Simulation summary

| formula | symmetry | system | theory | remark | electronic density of states near the Fermi level (within about 0.2 eV) [states/eV per atom] |
|---|---|---|---|---|---|
| IrCu6 | C2/m | - | HSE06 | - | 0.340 |
| Mo2 Ta3 W3 | Immm, No. 71 | - | r²SCAN+rVV10 | - | 0.470 |
| C2 Ge7 Sn1 | I-4m2, No. 119 | uniaxially strained by +1.5% along [100], zero transverse strain | r2SCAN | doubtful | 0.146 |
| Mo2 Ti1 V5 | I4/mmm, No. 139 | - | PBEsol | - | 1.542 |
| Ga1 Ge1 Nb6 | Pm-3, No. 200 | - | SCAN | - | 1.360 |
| Ca1 Ga4 La1 | F-43m, No. 216 | at the lattice parameters of CaLaAl4 | mBEEF | - | 0.554 |
| Ru1 Sn2 | I4/mcm, No. 140 | uniaxially strained by -2.4% along [100], zero transverse strain | rSCAN | - | 0.550 |
| Co1 Ru3 Si5 W1 | P4mm, No. 99 | +2.4% (001) biaxial strain, out-of-plane dimension fixed | mBEEF | - | 0.476 |